Simulation summary

Within scalar-relativistic CCSD(T), the H–Te pair (neutral atoms, isolated) (lowest-energy state found, classical scattering from the repulsive branch, as a function of c.m. collision energy) (remark: not checked against measurements) is found to have a σ_m at 100 eV of 1.21 Å², a σ_m at 300 eV of 0.559 Å², a σ_m at 1000 eV of 0.207 Å² and a σ_m at 3000 eV of 0.0668 Å².
Within scalar-relativistic PBE0, the Ge–Lu pair (neutral atoms, isolated) (lowest-energy state found, classical scattering from the repulsive branch, as a function of c.m. collision energy) (remark: not checked against measurements) is found to have a σ_m at 100 eV of 4.54 Å², a σ_m at 300 eV of 2.90 Å², a σ_m at 1000 eV of 1.64 Å² and a σ_m at 3000 eV of 0.921 Å².
Within scalar-relativistic CCSD(T), the Ne–Na pair (neutral atoms, isolated) (lowest-energy state found, classical scattering from the repulsive branch, as a function of c.m. collision energy) (remark: not checked against measurements) is found to have a σ_m at 100 eV of 2.27 Å², a σ_m at 300 eV of 1.05 Å², a σ_m at 1000 eV of 0.438 Å² and a σ_m at 3000 eV of 0.172 Å².
the Ni–Pd pair (neutral atoms, isolated) (lowest-energy state found, classical scattering from the repulsive branch, as a function of c.m. collision energy) was studied in scalar-relativistic CCSD(T) (remark: not checked against measurements), where its σ_m at 100 eV equals 3.98 Å², its σ_m at 300 eV equals 2.52 Å², its σ_m at 1000 eV equals 1.40 Å² and its σ_m at 3000 eV equals 0.769 Å².
Within scalar-relativistic MP2, an isolated pair of neutral Rb atoms (lowest electronic state found, classical scattering by the repulsive part of the potential, by centre-of-mass energy) (remark: not checked against measurements) is found to have a σ_m at 100 eV of 5.42 Å², a σ_m at 300 eV of 3.11 Å², a σ_m at 1000 eV of 1.56 Å² and a σ_m at 3000 eV of 0.814 Å².
Within scalar-relativistic PBE0, the C–Br pair (neutral atoms, isolated) (lowest-energy state found, classical scattering from the repulsive branch, as a function of c.m. collision energy) (remark: not checked against measurements) is found to have a σ_m at 100 eV of 2.46 Å², a σ_m at 300 eV of 1.37 Å², a σ_m at 1000 eV of 0.612 Å² and a σ_m at 3000 eV of 0.258 Å².
Within scalar-relativistic MP2, the Rb–W pair (neutral atoms, isolated) (lowest-energy state found, classical scattering from the repulsive branch, as a function of c.m. collision energy) (remark: not checked against measurements; less sure, as one determinant describes the pair poorly) is found to have a σ_m at 100 eV of 5.07 Å², a σ_m at 300 eV of 3.24 Å² and a σ_m at 1000 eV of 1.82 Å².
an isolated pair of neutral Cu atoms (lowest electronic state found, classical scattering by the repulsive part of the potential, by centre-of-mass energy) was studied in scalar-relativistic MP2 (remark: not checked against measurements; less sure, as one determinant describes the pair poorly), where its σ_m at 100 eV equals 3.49 Å².
the Ga–Br pair (neutral atoms, isolated) (lowest-energy state found, classical scattering from the repulsive branch, as a function of c.m. collision energy) was studied in scalar-relativistic PBE0 (remark: not checked against measurements), where its σ_m at 100 eV equals 3.93 Å², its σ_m at 300 eV equals 2.43 Å², its σ_m at 1000 eV equals 1.37 Å² and its σ_m at 3000 eV equals 0.708 Å².
Within scalar-relativistic MP2, the He–Na pair (neutral atoms, isolated) (lowest-energy state found, classical scattering from the repulsive branch, as a function of c.m. collision energy) (remark: not checked against measurements) is found to have a σ_m at 100 eV of 0.978 Å², a σ_m at 300 eV of 0.356 Å², a σ_m at 1000 eV of 0.111 Å² and a σ_m at 3000 eV of 0.0312 Å².
Within scalar-relativistic LDA, the Se–Os pair (neutral atoms, isolated) (lowest-energy state found, classical scattering from the repulsive branch, as a function of c.m. collision energy) (remark: not checked against measurements) is found to have a σ_m at 100 eV of 4.64 Å², a σ_m at 300 eV of 3.09 Å², a σ_m at 1000 eV of 1.75 Å² and a σ_m at 3000 eV of 0.980 Å².
the Rb–Rh pair (neutral atoms, isolated) (lowest-energy state found, classical scattering from the repulsive branch, as a function of c.m. collision energy) was studied in scalar-relativistic PBE0 (remark: not checked against measurements), where its σ_m at 100 eV equals 4.58 Å², its σ_m at 300 eV equals 3.00 Å², its σ_m at 1000 eV equals 1.70 Å² and its σ_m at 3000 eV equals 0.884 Å².